MoO(NH)Cl3* → MoOCl3* + NH* on the Mo/N-terminated β-Mo2N(001) surface by r2SCAN+rVV10//rev-vdW-DF2 (remark: the same calculation in rev-vdW-DF2 missed its lab check) -> activation energy (Ea) relative to the adsorbed reactant state 1.19 eV
amorphous HfO2 with 6.7 OH per nm², reaction [C2H5S]* + HfCl4 → Cl* + [C2H5S]HfCl3 at a full inhibitor layer of ethanethiol (bound by EtSH + OH* → C2H5S* + H2O; 3.3 per nm²), less one molecule per cell,, 1.19 nm² cell by optB88-vdW//r2SCAN+rVV10 (remark: not checked against measurements; from a constrained structure, not a true saddle; one patch of a glass that a learned potential made; the true top may be higher) -> TS energy relative to separated reactants -0.95 eV, reaction barrier from the adsorbed state 1.02 eV
free-standing (011) slab of antipolar orthorhombic (Pbca) ZrO2 with 8 cation layers, indexing cell 10.1 Å × 5.3 Å × 5.1 Å, H2O uptake of 6 per 74 Å² per side by r2SCAN+rVV10 (remark: not checked against measurements; sensitive to the arrangement of H; the k-mesh can miss a band edge) -> E_vac − E_VBM averaged over both surfaces 5.96 eV, electron affinity averaged over both surfaces 1.69 eV, computed E_gap (counting any surface states) 4.3 eV
Ca-substituted perovskite SrTiO3 (6 Ca on Sr sites per 8 formula units), stress-free P42mc structure, one SQS configuration by GGA-PBEsol (remark: not checked against measurements) -> frequency of the lowest optical mode at Γ in the 40-atom cell without LO-TO splitting 81 cm-1, highest long-wavelength optical phonon frequency (40-atom cell, no longitudinal-transverse splitting) 809 cm-1
gaseous CH3OO, name: methylperoxyl radical by ωB97M-V without VV10//ωB97X-D3(BJ) (remark: not checked against measurements) -> rotationally averaged electronic polarisability in the static limit 3.82 Å³
aqueous cleavage of the Sn-O bond of Sn(OH)3-OIn(OH)2(H2O) (a cluster model of an oxide of In, Ga, Zn or Sn, such as IGZO or ITO) by HF with H3O⁺, pathway with the new ligand coordinating to the metal first, 3 additional explicit waters, preformed etchant complex at 1 mol/L by r2SCAN-D4/SMD//B3LYP-D4 (remark: this method missed its lab check; the metal has fewer neighbors than in many solids, so may react far more easily than its film; the metal may hold too few waters; ωB97M-V's barriers on metals are below measured ones; forms with a further bridge, which can be much lower, were left out) -> activation free energy at 25 °C (largest rise from the reactants or any earlier minimum) 58.2 kJ/mol, lg(k/s⁻¹) per bond from Eyring theory at 25 °C and c(preassociated etchant) = 1 mol/L 2.6
Ga in place of one Al atom in the top plane of the Al/Ru-terminated RuAl(110) surface by rev-vdW-DF2 -> height h of Ga above the top atoms of the bare surface 0.11 angstrom, Ga off-centering distance 0.11 angstrom, Ga–Ru nearest-neighbour distance 2.59 angstrom, Ga–Al nearest-neighbour distance 3.02 angstrom, atoms-in-molecules (AIM) charge of gallium 0.26 e, maximum atomic displacement d_max in the host 0.02 angstrom
adsorbed Al(C2H5)I2 on Al-terminated θ-CuAl2(001) by detailed balance with unit sticking on RPBE//rev-vdW-DF2 (remark: the same calculation in rev-vdW-DF2 missed its lab check on binding energies) -> log10 of the rate constant for desorption in s⁻¹ at 200 °C 7.0, log10 of the rate constant for desorption in s⁻¹ at 300 °C 8.8, log10 of the rate constant for desorption in s⁻¹ at 400 °C 10.0